Formula; Space group; System; Method; Remark; Result
rhombohedral bismuth; -; -1.5% [1-100] uniaxial strain; AM05; -; "ΔE vs. the undeformed cell 1.287 meV atom⁻¹; stress along the uniaxial loading direction (positive for tension) -0.772 GPa"
MgSnO2; P21/m; +1.2% shear strain between [001] and [010]; PBE+D3(BJ); -; "ΔE vs. the undeformed cell 0.409 meV atom⁻¹; shear stress σ_s 0.692 GPa"
Au3InSb; P2/m, no. 10; -1.5% [001] uniaxial strain; DFT-PBEsol; doubtful; ΔE vs. the undeformed cell 0.916 meV atom⁻¹
In2TeSe; -; isolated sheet, -1% in-plane biaxial strain; MACE-MPA-0 (machine-learned potential); -; "ΔE vs. the undeformed cell 1.125 meV atom⁻¹; mean in-plane 2D stress (positive = tensile) -0.303 N/m"
WMoS2Se2; P-6m2, no. 187; -0.75% [1-100] uniaxial strain; PET-MAD-S 1.6+D3(BJ) (machine-learned potential); -; "ΔE vs. the undeformed cell 0.588 meV atom⁻¹; stress along the uniaxial loading direction (positive for tension) -1.443 GPa"
CoNiCu2; Pmm2, no. 25; +1% [100] uniaxial strain; MACE-MPA-0 (machine-learned potential); -; "ΔE vs. the undeformed cell 0.631 meV atom⁻¹; stress along the uniaxial loading direction (positive for tension) 1.740 GPa"
Sn4AsF4Cl; Cm, no. 8; biaxially strained by +3% in the (010) plane; rev-vdW-DF2; -; "ΔE vs. the undeformed cell 4.305 meV atom⁻¹; half-trace of the in-plane stress tensor (compression negative) 1.282 GPa"
ZrTiN2; P-6m2, no. 187; biaxially strained by +0.75% in the (0001) plane; PET-OMAD-S (machine-learned potential); -; "ΔE vs. the undeformed cell 2.019 meV atom⁻¹; half-trace of the in-plane stress tensor (compression negative) 4.047 GPa"